[r2SCAN+rVV10] H-covered GaN(000-1), neutral Ca atom on Ga's site, H on three top atoms in four, 1.05 nm² cell (remark: includes a rearrangement of the surface; the polar slab has an unscreened field): average bond length between Ca and its host neighbors in the fourth atomic layer = 2.37 Å